{"compound": "monoclinic RhFe5", "space_group": "C2/m, monoclinic", "method": "r2SCAN", "3d orbital population per Fe atom (occupied states)": 6.7, "centre of gravity of the occupied Fe 3d states with respect to the Fermi energy [eV]": -2.54, "4d orbital population per Rh atom (occupied states)": 8.4, "centre of gravity of the occupied Rh 4d states with respect to the Fermi energy [eV]": -3.02}
{"compound": "Hf2FeRh", "space_group": "P4/mmm", "method": "r2SCAN", "5d orbital population per Hf atom (occupied states)": 3.0, "centre of gravity of the occupied Hf 5d states with respect to the Fermi energy [eV]": -2.78, "3d orbital population per Fe atom (occupied states)": 6.9, "centre of gravity of the occupied Fe 3d states with respect to the Fermi energy [eV]": -1.81, "4d orbital population per Rh atom (occupied states)": 8.3, "centre of gravity of the occupied Rh 4d states with respect to the Fermi energy [eV]": -3.40}
{"compound": "monoclinic MnBaTlBr5", "space_group": "C2/c, monoclinic", "method": "r2SCAN+U+rVV10", "6s orbital population per Tl atom (occupied states)": 2.0, "VBM-referenced center of mass of the occupied Tl 6s partial DOS [eV]": -3.23, "6p orbital population per Tl atom (occupied states)": 0.7, "5p orbital population per Ba atom (occupied states)": 6.0, "VBM-referenced center of mass of the occupied Ba 5p partial DOS [eV]": -11.29, "3d orbital population per Mn atom (occupied states)": 5.2}
{"compound": "monoclinic ZnPtSr2N", "space_group": "P21/m, monoclinic", "method": "r2SCAN", "5d orbital population per Pt atom (occupied states)": 9.6, "centre of gravity of the occupied Pt 5d states with respect to the Fermi energy [eV]": -2.81, "3d orbital population per Zn atom (occupied states)": 9.9, "centre of gravity of the occupied Zn 3d states with respect to the Fermi energy [eV]": -7.41, "2p orbital population per N atom (occupied states)": 4.7, "centre of gravity of the occupied N 2p states with respect to the Fermi energy [eV]": -2.29}
{"compound": "BaAu3In3", "space_group": "Pmmn", "method": "r2SCAN", "5p orbital population per Ba atom (occupied states)": 6.0, "centre of gravity of the occupied Ba 5p states with respect to the Fermi energy [eV]": -13.78, "5d orbital population per Au atom (occupied states)": 9.7, "centre of gravity of the occupied Au 5d states with respect to the Fermi energy [eV]": -4.73, "5s orbital population per In atom (occupied states)": 1.3, "centre of gravity of the occupied In 5s states with respect to the Fermi energy [eV]": -5.39}
{"compound": "monoclinic C20H8Cl2N4O4", "space_group": "P21/c, monoclinic", "method": "r2SCAN+rVV10", "2p orbital population per C atom (occupied states)": 2.5, "VBM-referenced center of mass of the occupied C 2p partial DOS [eV]": -4.88, "1s orbital population per H atom (occupied states)": 0.7, "VBM-referenced center of mass of the occupied H 1s partial DOS [eV]": -5.45, "2p orbital population per O atom (occupied states)": 4.6, "VBM-referenced center of mass of the occupied O 2p partial DOS [eV]": -3.32}
{"compound": "MoPt2-type Pt2W", "method": "r2SCAN", "5d orbital population per W atom (occupied states)": 4.9, "centre of gravity of the occupied W 5d states with respect to the Fermi energy [eV]": -3.46, "5d orbital population per Pt atom (occupied states)": 8.8, "centre of gravity of the occupied Pt 5d states with respect to the Fermi energy [eV]": -4.29}
{"compound": "Li2TlInTe4", "space_group": "I-4", "method": "r2SCAN+rVV10", "5s orbital population per Te atom (occupied states)": 1.7, "VBM-referenced center of mass of the occupied Te 5s partial DOS [eV]": -10.32, "5p orbital population per Te atom (occupied states)": 4.6, "VBM-referenced center of mass of the occupied Te 5p partial DOS [eV]": -1.58}
{"compound": "orthorhombic VLa3PbO8", "space_group": "Cmcm, orthorhombic", "method": "r2SCAN", "4f orbital population per La atom (occupied states)": 0.2, "VBM-referenced center of mass of the occupied La 4f partial DOS [eV]": -1.17, "3d orbital population per V atom (occupied states)": 3.0, "VBM-referenced center of mass of the occupied V 3d partial DOS [eV]": -3.85, "2p orbital population per O atom (occupied states)": 4.8, "VBM-referenced center of mass of the occupied O 2p partial DOS [eV]": -2.05}
{"compound": "monoclinic SnAg2F6", "space_group": "P21/c, monoclinic", "method": "r2SCAN", "2p orbital population per F atom (occupied states)": 5.6, "VBM-referenced center of mass of the occupied F 2p partial DOS [eV]": -4.07}
{"compound": "monoclinic RhNi6Fe2", "space_group": "C2/m, monoclinic", "method": "r2SCAN", "3d orbital population per Fe atom (occupied states)": 6.6, "centre of gravity of the occupied Fe 3d states with respect to the Fermi energy [eV]": -3.49, "3d orbital population per Ni atom (occupied states)": 8.8, "centre of gravity of the occupied Ni 3d states with respect to the Fermi energy [eV]": -2.33, "4d orbital population per Rh atom (occupied states)": 8.4, "centre of gravity of the occupied Rh 4d states with respect to the Fermi energy [eV]": -3.21}
{"compound": "tetragonal InRu5Sc4", "space_group": "P4/mmm, tetragonal", "method": "r2SCAN", "5p orbital population per In atom (occupied states)": 2.1, "centre of gravity of the occupied In 5p states with respect to the Fermi energy [eV]": -3.20}